Calculated properties

[r²SCAN] orthorhombic lutetium tungstate, (100)-oriented surface: valence band maximum below the vacuum level = 8.3 eV